Calculated properties

According to collision-limit rate theory on PW6B95-D3(BJ)//ωB97X-D3(BJ), ZrCl₄ + Ga(CH₃)₃ → Zr(CH₃)Cl₃ + Ga(CH₃)₂Cl (gas-phase ligand exchange) (remark: not checked against measurements; no saddle was found, and the real rate may be far lower) has a log10 of an upper limit on the rate constant (cm³ molecule⁻¹ s⁻¹) at 100 °C in the high-pressure limit of -13.4, a log10 of an upper limit on the rate constant (cm³ molecule⁻¹ s⁻¹) at 200 °C in the high-pressure limit of -12.3, a log10 of an upper limit on the rate constant (cm³ molecule⁻¹ s⁻¹) at 300 °C in the high-pressure limit of -11.6 and a log10 of an upper limit on the rate constant (cm³ molecule⁻¹ s⁻¹) at 400 °C in the high-pressure limit of -11.0.

According to collision-limit rate theory on PW6B95-D3(BJ)//ωB97X-D3(BJ), the gas-phase ligand exchange YCp3 + Al(CH3)3 → Y(CH3)Cp2 + Al(CH3)2Cp (remark: not checked against measurements; no saddle was found, and the real rate may be far lower) has a log10 of an upper limit on the rate constant (cm³ molecule⁻¹ s⁻¹) at 100 °C in the high-pressure limit of -24.0, a log10 of an upper limit on the rate constant (cm³ molecule⁻¹ s⁻¹) at 200 °C in the high-pressure limit of -20.3, a log10 of an upper limit on the rate constant (cm³ molecule⁻¹ s⁻¹) at 300 °C in the high-pressure limit of -18.0 and a log10 of an upper limit on the rate constant (cm³ molecule⁻¹ s⁻¹) at 400 °C in the high-pressure limit of -16.3.

According to collision-limit rate theory on PBE0-D3(BJ)//ωB97X-D3(BJ), the gas-phase abstraction SiH(CH3)3 + Br → Si(CH3)3 + HBr (remark: no saddle was found, and the real rate may be far lower) has a log10 of an upper limit on the rate constant (cm³ molecule⁻¹ s⁻¹) at 100 °C in the high-pressure limit of -10.4, a log10 of an upper limit on the rate constant (cm³ molecule⁻¹ s⁻¹) at 200 °C in the high-pressure limit of -9.9, a log10 of an upper limit on the rate constant (cm³ molecule⁻¹ s⁻¹) at 300 °C in the high-pressure limit of -9.7 and a log10 of an upper limit on the rate constant (cm³ molecule⁻¹ s⁻¹) at 400 °C in the high-pressure limit of -9.5.

According to collision-limit rate theory on CCSD(T)//ωB97X-D3(BJ), the gas-phase protolysis Sc(NH2)Br2 + NH3 → Sc(NH2)2Br + HBr (remark: the same calculation in ωB97M-V missed its lab check on rates; no saddle was found, and the real rate may be far lower; the pair may be trapped as a complex) has a log10 of an upper limit on the rate constant (cm³ molecule⁻¹ s⁻¹) at 100 °C in the high-pressure limit of -24.5, a log10 of an upper limit on the rate constant (cm³ molecule⁻¹ s⁻¹) at 200 °C in the high-pressure limit of -21.2, a log10 of an upper limit on the rate constant (cm³ molecule⁻¹ s⁻¹) at 300 °C in the high-pressure limit of -19.0 and a log10 of an upper limit on the rate constant (cm³ molecule⁻¹ s⁻¹) at 400 °C in the high-pressure limit of -17.4.

At the collision-limit rate theory on PW6B95-D3(BJ)//ωB97X-D3(BJ) level, the gas-phase ligand exchange Zr(CH3)Cl3 + Al(CH3)3 → Zr(CH3)2Cl2 + Al(CH3)2Cl (remark: not checked against measurements; no saddle was found, and the real rate may be far lower) shows a log10 of an upper limit on the rate constant (cm³ molecule⁻¹ s⁻¹) at 100 °C in the high-pressure limit of -12.3, a log10 of an upper limit on the rate constant (cm³ molecule⁻¹ s⁻¹) at 200 °C in the high-pressure limit of -11.5, a log10 of an upper limit on the rate constant (cm³ molecule⁻¹ s⁻¹) at 300 °C in the high-pressure limit of -11.0 and a log10 of an upper limit on the rate constant (cm³ molecule⁻¹ s⁻¹) at 400 °C in the high-pressure limit of -10.6.

According to collision-limit rate theory on PBE0-D3(BJ)//ωB97X-D3(BJ), MoH₂Cl₃ + BH₃ → MoH₃Cl₂ + BH₂Cl (gas-phase ligand exchange) (remark: not checked against measurements; no saddle was found, and the real rate may be far lower; the pair may lose H2 instead) has a log10 of an upper limit on the rate constant (cm³ molecule⁻¹ s⁻¹) at 100 °C in the high-pressure limit of -9.6, a log10 of an upper limit on the rate constant (cm³ molecule⁻¹ s⁻¹) at 200 °C in the high-pressure limit of -9.5, a log10 of an upper limit on the rate constant (cm³ molecule⁻¹ s⁻¹) at 300 °C in the high-pressure limit of -9.4 and a log10 of an upper limit on the rate constant (cm³ molecule⁻¹ s⁻¹) at 400 °C in the high-pressure limit of -9.4.

According to collision-limit rate theory on r2SCAN-D4//ωB97X-D3(BJ), Hf(CH₃)₂I₂ + Al(CH₃)₃ → Hf(CH₃)₃I + Al(CH₃)₂I (gas-phase ligand exchange) (remark: not checked against measurements; no saddle was found, and the real rate may be far lower) has a log10 of an upper limit on the rate constant (cm³ molecule⁻¹ s⁻¹) at 100 °C in the high-pressure limit of -12.9, a log10 of an upper limit on the rate constant (cm³ molecule⁻¹ s⁻¹) at 200 °C in the high-pressure limit of -12.0, a log10 of an upper limit on the rate constant (cm³ molecule⁻¹ s⁻¹) at 300 °C in the high-pressure limit of -11.4 and a log10 of an upper limit on the rate constant (cm³ molecule⁻¹ s⁻¹) at 400 °C in the high-pressure limit of -11.0.

According to collision-limit rate theory on r2SCAN-D4//ωB97X-D3(BJ), the gas-phase proton-transfer reaction InCl₃ + H₂O₂ → In(OOH)Cl₂ + HCl (remark: the same calculation in ωB97M-V missed its lab check on rates; no saddle was found, and the real rate may be far lower) has a log10 of an upper limit on the rate constant (cm³ molecule⁻¹ s⁻¹) at 100 °C in the high-pressure limit of -19.8, a log10 of an upper limit on the rate constant (cm³ molecule⁻¹ s⁻¹) at 200 °C in the high-pressure limit of -17.6, a log10 of an upper limit on the rate constant (cm³ molecule⁻¹ s⁻¹) at 300 °C in the high-pressure limit of -16.1 and a log10 of an upper limit on the rate constant (cm³ molecule⁻¹ s⁻¹) at 400 °C in the high-pressure limit of -15.1.